Simulation summary

When KNdPdO3 [C2/m] (at 300 K) is calculated with r2SCAN, the lattice thermal conductivity along the a axis is 5.7 W/m·K, the lattice thermal conductivity along [010] is 5.5 W/m·K and the κL along c is 1.7 W/m·K.